With rev-vdW-DF2, we obtain for Ru(CH2CHCH2)2* + O* → Ru(CH2CHCH2)(CH2CHCH)* + OH* on Ru(0001) (remark: this method missed its lab check; a lower path, on which other bonds change too, may exist; the barrier may be far too high, as the path may not begin at the reactant's lowest pose) a ΔE‡ from the separately adsorbed reactants of 1.65 eV.
With optB88-vdW//rev-vdW-DF2, we obtain for the elementary step *Al(CH3)2 + *MoO2Br2 → *Al(CH3)2Br + *MoO2Br on the Mo(110) surface (remark: the same calculation in rev-vdW-DF2 missed its lab check; only an estimate, as no saddle converged; a reactant or product has no intact minimum) a ΔE‡ from the separately adsorbed reactants of 0.30 eV.